At the r²SCAN+rVV10 level, an isolated Cu adatom at an Ge-alloyed B-type step edge on Cu(111) (Ge in alternate edge sites) (remark: the added element's arrangement is assumed) shows a distance to the nearest Cu atom (at the step's foot) of 2.36 Å, a Bader charge (at the step's foot) of 0.05 e and a magnitude of its Hirshfeld spin moment (at the step's foot) of 0.00 μB.